Compound, System, Functional, Remark, Result
Si(111):H (1 H per top Si), "etch step (*Si)3Si• + CF3I(g) → (*Si)3SiI + CF3(g) (the dangling bond taking I from CF3I), 1.15 nm² supercell", transition-state theory on HSE06-D3(BJ)//r2SCAN+rVV10, this method missed its lab check on barriers; a barrierless path may exist; semilocal DFT tends to lower or remove radicals' barriers, log10 of the elementary-step rate per free surface site in s⁻¹ from the gas at p = 1 Torr and T = 25 °C 0.6; log10 of the elementary-step rate per free surface site in s⁻¹ from the gas at p = 1 Torr and T = 250 °C 1.1; log10 of the elementary-step rate per free surface site in s⁻¹ from the gas at p = 1 Torr and T = 600 °C 1.6; base-10 logarithm of the first-order rate constant in s⁻¹ for reaction of the adsorbed reactant at 25 °C 6.0; base-10 logarithm of the first-order rate constant in s⁻¹ for reaction of the adsorbed reactant at 250 °C 8.9; base-10 logarithm of the first-order rate constant in s⁻¹ for reaction of the adsorbed reactant at 600 °C 10.4
α-cristobalite SiO2(101) with 4.9 single silanols per nm², "reaction Hf-O-H* + SiCl4 → Hf-O-SiCl3* + HCl (next cycle's ligand exchange; following O-H* + HfCl4 → O-HfCl3* + HCl and then O-HfCl3* + H2O → O-HfCl2(OH)* + HCl and then O-HfCl2(OH)* + H2O → O-HfCl(OH)2* + HCl and then O-HfCl(OH)2* + H2O → O-Hf(OH)3* + HCl; the grafted Hf is bonded to one O and one OH of the surface), 1.63 nm² cell", transition-state theory on HSE06-D3(BJ)//r2SCAN+rVV10, r2SCAN+rVV10 missed its lab check on barriers, "common logarithm of the barrier-crossing frequency per free site, in s⁻¹, from the gas at 1 Torr and 100 °C 2.3; common logarithm of the barrier-crossing frequency per free site, in s⁻¹, from the gas at 1 Torr and 200 °C 2.0; common logarithm of the barrier-crossing frequency per free site, in s⁻¹, from the gas at 1 Torr and 300 °C 1.8; common logarithm of the barrier-crossing frequency per free site, in s⁻¹, from the gas at 1 Torr and 400 °C 1.7; log10 k_int (k_int in s⁻¹, from an intermediate) at 100 °C 0.1; log10 k_int (k_int in s⁻¹, from an intermediate) at 200 °C 2.7"
otherwise H-terminated Si(110), "reaction GeH4(g) → GeH3* + H* (dissociative adsorption) at two bonded surface atoms (bare Ge and bare Ge), surface cell area 1.25 nm²", transition-state theory on HSE06-D3(BJ)//r2SCAN+rVV10, r2SCAN+rVV10 missed its lab check on barriers, "common logarithm of the barrier-crossing frequency per free site, in s⁻¹, from the gas at 1 Torr and 400 °C 0.0; common logarithm of the barrier-crossing frequency per free site, in s⁻¹, from the gas at 1 Torr and 600 °C 0.7; common logarithm of the barrier-crossing frequency per free site, in s⁻¹, from the gas at 1 Torr and 800 °C 1.3; common logarithm of the barrier-crossing frequency per free site, in s⁻¹, from the gas at 1 Torr and 1000 °C 1.6; log₁₀ of the first-order rate constant for reaction from the adsorbed state, in s⁻¹, at 400 °C 6.3; log₁₀ of the first-order rate constant for reaction from the adsorbed state, in s⁻¹, at 600 °C 7.7"
(2×1) Ge(100) with one hydrogen atom chemisorbed on each atom of the surface dimers, "etch step (*Ge)2(*GeH)GeH + H2O(g) → (*Ge)2(*GeH)Ge(OH) + H2(g) (H2O replacing H), 1.28 nm² supercell", transition-state theory on r2SCAN+rVV10, this method missed its lab check on barriers, log10 of the elementary-step rate per free surface site in s⁻¹ from the gas at p = 1 Torr and T = 25 °C -22.8; log10 of the elementary-step rate per free surface site in s⁻¹ from the gas at p = 1 Torr and T = 250 °C -11.8; log10 of the elementary-step rate per free surface site in s⁻¹ from the gas at p = 1 Torr and T = 600 °C -5.7; base-10 logarithm of the first-order rate constant in s⁻¹ for reaction of the adsorbed reactant at 25 °C -17.9; base-10 logarithm of the first-order rate constant in s⁻¹ for reaction of the adsorbed reactant at 250 °C -5.4
β-Si3N4(0001) surface with 6.0 NH2 and 6.0 NH groups per nm², "etch step (*N)2(*NH)Si(NH2) + H2O(g) → (*N)(*NH)Si(NH2)(OH) + *NH (H2O breaking the Si-N back bond (to *N)), surface unit cell of 1.50 nm²", transition-state theory on RPBE//r2SCAN+rVV10, r2SCAN+rVV10 missed its lab check on barriers; the saddle may be that of another motion, "log10 of the gas-surface reaction rate per open site in s⁻¹ at 1 Torr and 25 °C, gas phase as the initial state -38.4; log10 of the gas-surface reaction rate per open site in s⁻¹ at 1 Torr and 250 °C, gas phase as the initial state -21.4; log10 of the gas-surface reaction rate per open site in s⁻¹ at 1 Torr and 600 °C, gas phase as the initial state -12.3; log10 of the first-order rate constant in s⁻¹ for reaction of the adsorbed reactant at 25 °C -30.1"